Computed values

Task: estimate the r2SCAN+rVV10 result for a free-standing (110) film of 2 cation layers cut from tetragonal (P42/nmc) Hf0.5Zr0.5O2 (indexed on a 3.6 × 3.6 × 5.2 Å cell, Hf and Zr in alternate planes, in-plane lattice relaxed, with areas as cut, bare, held to its symmetry) (remark: not checked against measurements; the film left that phase as it relaxed, and what it became depends on the search).
Answer: excess energy per surface area (mean of both faces, relative to the crystal) 3.007 J/m², energy relative to the bulk monoclinic (P21/c) phase 2556.3 meV per cation and magnitude of the difference between its faces' vacuum levels 0.00 eV

Q: What does PBEsol on r2SCAN+rVV10 geometries give for a free-standing (101) film of 8 cation layers cut from polar orthorhombic (Pca21) ZrO2 (polar axis c, with 3 × (O added as a peroxide) on each face per 37 Å² cell) (remark: not checked against measurements; includes the effect of the field from its faces' net charge)?
A: The excess energy per surface area (mean of both faces, relative to the crystal and free O2 at 0 K) is 1.945 J/m², the energy relative to the bulk monoclinic (P21/c) phase and free O2 at 0 K is 615.1 meV per cation and the energy change from the bare film (per O added as a peroxide, taking up O2, negative if favorable) is 0.125 eV.

Task: estimate the LDA on r2SCAN+rVV10 geometries result for a free-standing cubic (P-43m) HfO2(111) slab with 5 cation layers (2 O replaced by NH on each surface per 44 Å² cell) (remark: not checked against measurements; the film left that phase as it relaxed, and what it became depends on the search).
Answer: excess energy per surface area (mean of both faces, relative to the crystal and free NH3 and H2O at 0 K) 2.048 J/m² and energy relative to the bulk monoclinic (P21/c) phase and free NH3 and H2O at 0 K 695.2 meV per cation